single O atom adsorbed on W(100); transition-state theory on r²SCAN+rVV10 (remark: this method missed its lab check on barriers; the slab's magnetism may be an artefact); rate per path of hopping in the second easiest direction (25 °C) 2.3 s⁻¹; rate per path of hopping in the second easiest direction (100 °C) 850 s⁻¹; rate per path of hopping in the second easiest direction (250 °C) 730000 s⁻¹; rate per path of hopping in the second easiest direction (400 °C) 3e+07 s⁻¹
reaction Ti(N(CH3)2)2Cl2* → Ti(N(CH3)2)2Cl* + Cl* on Al-terminated Al3Ti(110) precovered with 2.9 N(CH3)2 per nm², 1.4 nm² of surface per periodic cell; RPBE//rev-vdW-DF2 (remark: the layer rearranges into a higher form than its reference, and a lower one may exist; the barrier may be too high, as the path starts above the reactants' lowest state; the program warned about an electronic state; the reactant is unbound in this method, so this means little); activation barrier from the adsorbed reactant 0.75 eV
theta-Al₂O₃ [#12], (F_O–N_O) defect complex, charge +1, spin 1/2, on the O site with 3 Al at a mean 1.83 Å and the O site with 3 Al at a mean 1.79 Å, about C1 symmetry, nucleus: O with 3 Al at 1.76 to 1.89 Å, 2.72 Å from the atom with the most spin; r²SCAN on HSE06 geometries (remark: in a test radical the isotropic part was over 25% off the all-electron value); isotropic ¹⁷O hyperfine coupling a -2.65 MHz; axial ¹⁷O hyperfine coupling b (A∥ = a + 2b) -3.20 MHz
[Cu(C₂H₃N₃)₂(H₂O)₃]2+ = [Cu(C₂H₂N₃)(C₂H₃N₃)(H₂O)₃]+ + H+ (aqueous), ligand, in any protonation state: 1,2,4-triazole; LC-ωPBE-D3(BJ)/SMD//B3LYP-D4 with no outer waters and a literature proton hydration energy (remark: the same calculation in ωB97M-V/SMD missed its lab check; the method's mean absolute error on like measurements is 4.1 log units); pKa at 25 °C 5.6
NiSi (nickel silicide) [#62], randomly distributed substitutional Ag on Ni sites, concentration 24% on the nickel sublattice, 12.0 per 100 sites overall; PBEsol; typical distance from Ag to the nearest Ag 2.78 Å; typical distance from Ag to the nearest Ni 2.71 Å; typical distance from Ag to the nearest Si 2.45 Å; typical distance from Ni to the nearest Ni 2.68 Å; typical distance from Ni to the nearest Si 2.28 Å; typical distance from Si to the nearest Si 2.60 Å
O-substituted monolayer MoS₂ (2.9 O per nm² on S sites), recoil ejection of MoO2 from the surface, outward-normal kick to the whole MoO₂ group incl. shared ligands, 4 Mo-S and 4 O-Mo bonds to the surface, Mo 1.66 Å below the highest atom, 1.40 nm² cell, 0 K; r2SCAN (remark: on a coarse k-mesh that may miss the band edges); computed band gap of the slab (before the kick) 1.80 eV
hydroxylated rutile SnO₂(110) with 4.7 on-top OH and 4.7 bridging OH per square nanometre, reaction O-Sn(NMe2)3* + O → O-Sn(NMe2)2(NMeCH2)* + OH (hydrogen abstraction by a radical; following O-H* + Sn(NMe2)4 → O-Sn(NMe2)3* + HNMe2; the grafted Sn is bonded to one O and one OH of the surface), cell cross-section 1.29 nm² parallel to the surface; r²SCAN+rVV10 (remark: sensitive to the slab's thickness; the starting surface has a lower form); zero-point correction to the reaction energy (from the separated reactants to the separated products) -0.05 eV
indium dangling bond with two P neighbours and one O neighbour plus an added Cl atom, near an Al₂O₃/InP(001) (In-terminated) interface, interface 2: InP(001)/Al₂O₃, lower InP face, cation termination, 0.3 Å into InP; HSE06 (remark: one site in one model; the defect moves or rebonds away from this site; the site was built around H, so may be tight; a lower structure may be missing; the passivant also bonds to other atoms; not checked against measurements); passivation reaction energy (negative if exothermic) exchanging atoms with Cl2 molecules (Fermi level at mid-gap of InP) -1.38 eV; passivation reaction energy (negative if exothermic) from HCl, releasing 1/2 H2 (Fermi level at mid-gap of InP) -0.40 eV
reaction Al(C2H5)(Cp)* → Al(C2H5)* + (Cp)* on Al-terminated NiAl(100); harmonic transition-state theory on optB88-vdW//rev-vdW-DF2 (remark: the same calculation in rev-vdW-DF2 missed its lab check on barriers); log10 of the backward rate constant in s⁻¹ (300 °C, per site at unit coverages) 0.4
SiO2 on Si(001), Si atom (bonded to 3 O at 1.62 to 1.65 Å and 1 C at 1.83 Å; bonded to the added C; 3.2 Å into the amorphous SiO2 from the interface) at a Si dangling bond (backed by three O) with added CH3 (charge 0; 2.8 Å into the amorphous SiO2 from the interface) in a stack; r²SCAN ΔSCF on HSE06 geometries (remark: atoms' shifts narrowly missed their lab check; one small model of the interface; the frozen core made Si's shifts 12% too large in test molecules); core-level Si 2p binding-energy shift (relative to the same atom without the defect) -0.29 eV
polar orthorhombic (Pca21) Hf₀.₂₅Zr₀.₇₅O₂ with Ti on 3.12% of the cation sites, cell and ions relaxed to zero stress, single Zr₂₄Hf₇TiO₆₄ SQS cell, single-domain state, 1 along the long axis, 3 along P measured from the fluorite phase; r²SCAN+rVV10 (remark: not checked against measurements); piezoelectric constant d33 -2.7 pm/V; piezoelectric constant d31 -4.0 pm/V; piezoelectric constant d32 -3.0 pm/V; piezoelectric constant d15 -4.1 pm/V; piezoelectric constant d24 7.9 pm/V; piezoelectric constant d33,f of a clamped film (along c) -4.70 pm/V
ferroelectric Pca2_1 HfO₂(001) film sandwiched between Mo(110) electrodes under short-circuit conditions, 8 cation planes thick, bcc Mo strained to fit the film, abrupt single-domain model, polarization counted from cubic fluorite, with 1/2 O added and 1/2 H added for each outermost cation at its top interface, polarized toward the top interface; RPBE on r²SCAN+rVV10 geometries (remark: not checked against measurements); shift of the top interface's electron barrier from the stoichiometric interface's -0.60 eV
rutile GeO₂ [#136], Mn_Ge center, total magnetization (μB): 3 for q = 0, 4 for q = -1; HSE06; transition level above valence band (0/-1) 2.46 eV; transition level below conduction band (0/-1) 1.32 eV
reaction Si₂Cl₆* → SiCl₂SiCl₃* + Cl* on Si-terminated NbSi₂(101̄2) precovered with 6.5 CH₃ per nm², 1.53 nm² of surface per periodic cell; harmonic transition-state theory on optB88-vdW//rev-vdW-DF2 (remark: the same calculation in rev-vdW-DF2 missed its lab check on clean surfaces' barriers; the surface itself rearranges; the layer rearranges into a higher form than its reference, and a lower one may exist; may include a further rebuilding of the surface; no saddle, and the path may rise further; may be too fast, as any rise to the separated fragments isn't counted); log10 of the forward rate constant in s⁻¹ (200 °C) -5.7; log10 of the forward rate constant in s⁻¹ (300 °C) -2.7; log10 of the forward rate constant in s⁻¹ (400 °C) -0.6
Be-doped AlP (F-43m, 6.25% of Al sites substituted, 1.5×10²¹ cm⁻³), host at its undoped r2SCAN lattice constants, with an ordered array of neutral impurities; r2SCAN (remark: not checked against measurements); mean linear lattice strain if the cell were freed -0.500 %; linear lattice strain per dopant density -3.29 Å³; computed change in the band gap from the dopants' lattice strain alone -0.027 eV
AlN(101̄0) with 1 ML OH atop surface Al and 1 ML H atop surface N (one per site), band of the rock of CH3 bonded to N (the 2nd highest in wavenumber of 3 such; 3 modes per cell) at the reacting site after the step O-H* + Hf(NMe2)4 → O-Hf(NMe2)3* + HNMe2, cell covering 0.9 square nanometres; rev-vdW-DF2 (remark: not checked against measurements; the product may have lower forms); infrared intensity (per cell, field normal to the surface) 3.0 km/mol